At the r2SCAN+rVV10 level, 50ZrO<sub>2</sub>-25PbO-25TiO<sub>2</sub> glass (mol%) (remark: a learned potential made the glass; this method failed its lab check; its conductivities tend to be low) shows a thermal conductivity (Allen-Feldman, 600 K) of 0.896 W m⁻¹ K⁻¹.

At the r2SCAN+rVV10 level, amorphous Sb46Se54 (remark: a learned potential made the glass; this method failed its lab check; its conductivities tend to be low) shows a thermal conductivity (Allen-Feldman, 100 K) of 0.160 W m⁻¹ K⁻¹, a thermal conductivity (Allen-Feldman, 150 K) of 0.171 W m⁻¹ K⁻¹, a thermal conductivity (Allen-Feldman, 200 K) of 0.175 W m⁻¹ K⁻¹, a thermal conductivity (Allen-Feldman, 250 K) of 0.178 W m⁻¹ K⁻¹, a thermal conductivity (Allen-Feldman, 400 K) of 0.180 W m⁻¹ K⁻¹ and a thermal conductivity (Allen-Feldman, 500 K) of 0.181 W m⁻¹ K⁻¹.

At the r2SCAN+rVV10 level, 44.4ZrO<sub>2</sub>-32.1HfO<sub>2</sub>-14.2Al<sub>2</sub>O<sub>3</sub>-9.3Y<sub>2</sub>O<sub>3</sub> glass (mol%) (remark: a learned potential made the glass; this method failed its lab check; its conductivities tend to be low) shows a thermal conductivity (Allen-Feldman, 100 K) of 0.422 W m⁻¹ K⁻¹, a thermal conductivity (Allen-Feldman, 150 K) of 0.600 W m⁻¹ K⁻¹, a thermal conductivity (Allen-Feldman, 200 K) of 0.732 W m⁻¹ K⁻¹, a thermal conductivity (Allen-Feldman, 250 K) of 0.827 W m⁻¹ K⁻¹, a thermal conductivity (Allen-Feldman, 400 K) of 0.981 W m⁻¹ K⁻¹ and a thermal conductivity (Allen-Feldman, 500 K) of 1.03 W m⁻¹ K⁻¹.

According to r2SCAN+rVV10, Si<sub>17</sub>Te<sub>83</sub> glass (remark: a learned potential made the glass; this method failed its lab check; its conductivities tend to be low) has a thermal conductivity (Allen-Feldman, 100 K) of 0.109 W m⁻¹ K⁻¹, a thermal conductivity (Allen-Feldman, 150 K) of 0.113 W m⁻¹ K⁻¹, a thermal conductivity (Allen-Feldman, 200 K) of 0.115 W m⁻¹ K⁻¹, a thermal conductivity (Allen-Feldman, 250 K) of 0.116 W m⁻¹ K⁻¹, a thermal conductivity (Allen-Feldman, 400 K) of 0.117 W m⁻¹ K⁻¹ and a thermal conductivity (Allen-Feldman, 500 K) of 0.117 W m⁻¹ K⁻¹.

At the r2SCAN+rVV10 level, As<sub>46</sub>Se<sub>54</sub> glass (remark: a learned potential made the glass; this method failed its lab check; its conductivities tend to be low) shows a thermal conductivity (Allen-Feldman, 100 K) of 0.140 W m⁻¹ K⁻¹, a thermal conductivity (Allen-Feldman, 150 K) of 0.150 W m⁻¹ K⁻¹, a thermal conductivity (Allen-Feldman, 200 K) of 0.154 W m⁻¹ K⁻¹, a thermal conductivity (Allen-Feldman, 250 K) of 0.156 W m⁻¹ K⁻¹, a thermal conductivity (Allen-Feldman, 400 K) of 0.159 W m⁻¹ K⁻¹ and a thermal conductivity (Allen-Feldman, 500 K) of 0.160 W m⁻¹ K⁻¹.

According to r2SCAN+rVV10, 38.5Al<sub>2</sub>O<sub>3</sub>-51.9TiO<sub>2</sub>-9.6Ta<sub>2</sub>O<sub>5</sub> glass (mol%) (remark: a learned potential made the glass; this method failed its lab check; its conductivities tend to be low) has a thermal conductivity (Allen-Feldman, 100 K) of 0.453 W m⁻¹ K⁻¹, a thermal conductivity (Allen-Feldman, 150 K) of 0.694 W m⁻¹ K⁻¹, a thermal conductivity (Allen-Feldman, 200 K) of 0.880 W m⁻¹ K⁻¹, a thermal conductivity (Allen-Feldman, 250 K) of 1.02 W m⁻¹ K⁻¹, a thermal conductivity (Allen-Feldman, 400 K) of 1.25 W m⁻¹ K⁻¹ and a thermal conductivity (Allen-Feldman, 500 K) of 1.33 W m⁻¹ K⁻¹.

According to r2SCAN+rVV10, 62In<sub>2</sub>O<sub>3</sub>-38Al<sub>2</sub>O<sub>3</sub> glass (mol%) (remark: a learned potential made the glass; this method failed its lab check; its conductivities tend to be low) has a thermal conductivity (Allen-Feldman, 100 K) of 0.406 W m⁻¹ K⁻¹, a thermal conductivity (Allen-Feldman, 150 K) of 0.552 W m⁻¹ K⁻¹, a thermal conductivity (Allen-Feldman, 200 K) of 0.657 W m⁻¹ K⁻¹, a thermal conductivity (Allen-Feldman, 250 K) of 0.732 W m⁻¹ K⁻¹, a thermal conductivity (Allen-Feldman, 400 K) of 0.853 W m⁻¹ K⁻¹ and a thermal conductivity (Allen-Feldman, 500 K) of 0.890 W m⁻¹ K⁻¹.

At the r2SCAN+rVV10 level, Hf<sub>0.5</sub>Ba<sub>0.24</sub>Si<sub>0.18</sub>La<sub>0.08</sub>O<sub>0.824</sub>N<sub>0.597</sub> glass (remark: a learned potential made the glass; this method failed its lab check; its conductivities tend to be low) shows a thermal conductivity (Allen-Feldman, 600 K) of 0.641 W m⁻¹ K⁻¹.

According to r2SCAN+rVV10, amorphous Si52N34H14 at 2.393 g/cm³ (remark: a learned potential made the glass; this method failed its lab check; its conductivities tend to be low) has a thermal conductivity (Allen-Feldman, 600 K) of 0.972 W m⁻¹ K⁻¹.

At the r2SCAN+rVV10 level, B<sub>46</sub>N<sub>46</sub>H<sub>8</sub> glass (density 2.595 g/cm³) (remark: a learned potential made the glass; this method failed its lab check; its conductivities tend to be low) shows a thermal conductivity (Allen-Feldman, 600 K) of 2.62 W m⁻¹ K⁻¹.

According to r2SCAN+rVV10, 24.7Ga<sub>2</sub>O<sub>3</sub>-38.7ZnO-28SnO<sub>2</sub>-8.7Al<sub>2</sub>O<sub>3</sub> glass (mol%) (remark: a learned potential made the glass; this method failed its lab check; its conductivities tend to be low) has a thermal conductivity (Allen-Feldman, 600 K) of 0.907 W m⁻¹ K⁻¹.

According to r2SCAN+rVV10, amorphous Ti63Nb30Ta7 oxide (remark: a learned potential made the glass; this method failed its lab check; its conductivities tend to be low) has a thermal conductivity (Allen-Feldman, 600 K) of 1.24 W m⁻¹ K⁻¹.

At the r2SCAN+rVV10 level, 22.8PbO–5.8Bi<sub>2</sub>O<sub>3</sub>–13Al<sub>2</sub>O<sub>3</sub>–58.5SiO<sub>2</sub> glass (mol%) (remark: a learned potential made the glass; this method failed its lab check; its conductivities tend to be low) shows a thermal conductivity (Allen-Feldman, 600 K) of 0.728 W m⁻¹ K⁻¹.

At the r2SCAN+rVV10 level, B<sub>55</sub>C<sub>28</sub>N<sub>17</sub> glass (density 2.530 g/cm³) (remark: a learned potential made the glass; this method failed its lab check; its conductivities tend to be low) shows a thermal conductivity (Allen-Feldman, 100 K) of 0.454 W m⁻¹ K⁻¹, a thermal conductivity (Allen-Feldman, 150 K) of 0.848 W m⁻¹ K⁻¹, a thermal conductivity (Allen-Feldman, 200 K) of 1.24 W m⁻¹ K⁻¹, a thermal conductivity (Allen-Feldman, 250 K) of 1.58 W m⁻¹ K⁻¹, a thermal conductivity (Allen-Feldman, 400 K) of 2.28 W m⁻¹ K⁻¹ and a thermal conductivity (Allen-Feldman, 500 K) of 2.54 W m⁻¹ K⁻¹.

According to r2SCAN+rVV10, amorphous Ge32Sb15Se28Te25 (remark: a learned potential made the glass; this method failed its lab check; its conductivities tend to be low) has a thermal conductivity (Allen-Feldman, 100 K) of 0.151 W m⁻¹ K⁻¹, a thermal conductivity (Allen-Feldman, 150 K) of 0.158 W m⁻¹ K⁻¹, a thermal conductivity (Allen-Feldman, 200 K) of 0.161 W m⁻¹ K⁻¹, a thermal conductivity (Allen-Feldman, 250 K) of 0.163 W m⁻¹ K⁻¹, a thermal conductivity (Allen-Feldman, 400 K) of 0.164 W m⁻¹ K⁻¹ and a thermal conductivity (Allen-Feldman, 500 K) of 0.165 W m⁻¹ K⁻¹.

According to r2SCAN+rVV10, Ge<sub>12</sub>Si<sub>8</sub>Te<sub>80</sub> glass (remark: a learned potential made the glass; this method failed its lab check; its conductivities tend to be low) has a thermal conductivity (Allen-Feldman, 100 K) of 0.117 W m⁻¹ K⁻¹, a thermal conductivity (Allen-Feldman, 150 K) of 0.120 W m⁻¹ K⁻¹, a thermal conductivity (Allen-Feldman, 200 K) of 0.121 W m⁻¹ K⁻¹, a thermal conductivity (Allen-Feldman, 250 K) of 0.122 W m⁻¹ K⁻¹, a thermal conductivity (Allen-Feldman, 400 K) of 0.123 W m⁻¹ K⁻¹ and a thermal conductivity (Allen-Feldman, 500 K) of 0.123 W m⁻¹ K⁻¹.

According to r2SCAN+rVV10, 95.8SiO<sub>2</sub>-4.2B<sub>2</sub>O<sub>3</sub> glass (mol%) (remark: a learned potential made the glass; the cells have voids; this method failed its lab check; its conductivities tend to be low) has a thermal conductivity (Allen-Feldman, 100 K) of 0.465 W m⁻¹ K⁻¹, a thermal conductivity (Allen-Feldman, 150 K) of 0.644 W m⁻¹ K⁻¹, a thermal conductivity (Allen-Feldman, 200 K) of 0.769 W m⁻¹ K⁻¹, a thermal conductivity (Allen-Feldman, 250 K) of 0.859 W m⁻¹ K⁻¹, a thermal conductivity (Allen-Feldman, 400 K) of 1.02 W m⁻¹ K⁻¹ and a thermal conductivity (Allen-Feldman, 500 K) of 1.08 W m⁻¹ K⁻¹.

According to r2SCAN+rVV10, As<sub>39</sub>Ge<sub>18</sub>Te<sub>28</sub>Se<sub>15</sub> glass (remark: a learned potential made the glass; this method failed its lab check; its conductivities tend to be low) has a thermal conductivity (Allen-Feldman, 600 K) of 0.141 W m⁻¹ K⁻¹.

According to r2SCAN+rVV10, 80.2HfO<sub>2</sub>-19.8Nb<sub>2</sub>O<sub>5</sub> glass (mol%) (remark: a learned potential made the glass; this method failed its lab check; its conductivities tend to be low) has a thermal conductivity (Allen-Feldman, 600 K) of 0.971 W m⁻¹ K⁻¹.

According to r2SCAN+rVV10, amorphous Ge33Ti27Si24Ta16 oxide (remark: a learned potential made the glass; this method failed its lab check; its conductivities tend to be low) has a thermal conductivity (Allen-Feldman, 600 K) of 0.755 W m⁻¹ K⁻¹.

At the r2SCAN+rVV10 level, Ag<sub>20</sub>Ge<sub>12</sub>Si<sub>11</sub>S<sub>57</sub> glass (remark: a learned potential made the glass; this method failed its lab check; its conductivities tend to be low) shows a thermal conductivity (Allen-Feldman, 600 K) of 0.232 W m⁻¹ K⁻¹.

According to r2SCAN+rVV10, Ge<sub>21</sub>As<sub>20</sub>S<sub>59</sub> glass (remark: a learned potential made the glass; this method failed its lab check; its conductivities tend to be low) has a thermal conductivity (Allen-Feldman, 100 K) of 0.160 W m⁻¹ K⁻¹, a thermal conductivity (Allen-Feldman, 150 K) of 0.179 W m⁻¹ K⁻¹, a thermal conductivity (Allen-Feldman, 200 K) of 0.190 W m⁻¹ K⁻¹, a thermal conductivity (Allen-Feldman, 250 K) of 0.197 W m⁻¹ K⁻¹, a thermal conductivity (Allen-Feldman, 400 K) of 0.205 W m⁻¹ K⁻¹ and a thermal conductivity (Allen-Feldman, 500 K) of 0.207 W m⁻¹ K⁻¹.

According to r2SCAN+rVV10, amorphous Hf60Al16Zr16Ba8 oxide (remark: a learned potential made the glass; this method failed its lab check; its conductivities tend to be low) has a thermal conductivity (Allen-Feldman, 600 K) of 0.918 W m⁻¹ K⁻¹.

According to r2SCAN+rVV10, Si<sub>0.68</sub>Ca<sub>0.32</sub>O<sub>0.609</sub>N<sub>0.714</sub> glass (remark: a learned potential made the glass; this method failed its lab check; its conductivities tend to be low) has a thermal conductivity (Allen-Feldman, 600 K) of 1.18 W m⁻¹ K⁻¹.